Formula	Space group	Case	Functional	Remark	Result
SrY4Se5	C2/m	(100) surface, 11.8 Å film	HSEsol	-	electron work function 3.24 eV
NiC$_4$N$_6$	P4$_2$/mnm	nickel-site gallium (Ga$_{\mathrm{Ni}}$), 1-in-4 replacement	PBEsol	-	M$_{tot}$ per cell 5 Bohr magnetons; highest spin moment of any atom 1.494 Bohr magnetons
In2Si2O7	Fd-3m	W substituting for In, 1 in 8	LDA	doubtful: the moment doesn't fit the electron count, so bands are partly filled on this k-mesh	calculated widest band gap in the vicinity of the Fermi level 2.130 eV; calculated gap between the highest occupied and lowest unoccupied levels 0.000 eV
Zn$_5$SeTe$_4$	I-4m2	(1 0 0) slab, 6.4-Å-thick slab	LDA	-	IP 5.39 eV
AgAuCl$_4$	C2/c	2D slab, N = 2 layers	r²SCAN+D3(BJ)	-	electron band mass 1.75 mₑ
Rh$_2$WO$_6$	P4$_2$/mnm	(0 0 1) slab, 18.0-Å-thick slab	BLYP	-	electronic density of states near the Fermi level (within about 0.2 eV) 0.395 states/eV per atom
NiB$_2$O$_4$	C2/c	oxygen-site bromine (Br$_{\mathrm{O}}$) (site 1 of 2), doped with 3.12% bromine	PBEsol	not the ground state; doubtful: the cell isn't fully relaxed	M$_{tot}$ per cell 15 Bohr magnetons; highest spin moment of any atom 1.593 Bohr magnetons
Sn2HgBi2	P4/mbm	(100) surface, 8.6 Å film	PBEsol	doubtful	electron work function 4.19 eV
Ba4BiI5	Immm	neutral I vacancy (4-fold site), 30-atom cell	r2SCAN	-	calculated widest band gap in the vicinity of the Fermi level 1.108 eV; calculated gap between the highest occupied and lowest unoccupied levels 0.267 eV
MgLa$_2$Cu$_2$	P4/mbm	-	PBEsol	-	electronic density of states near the Fermi level (within about 0.4 eV) 0.902 states/eV per atom
Ta4W	I4/m	(100) surface, 3.6 Å film	rVV10	-	calculated bandgap 0.00 eV
Ni$_3$AsS	Pmc2$_1$	(0 1 0) slab, 12.9-Å-thick slab	optB88-vdW	-	electron work function 4.86 eV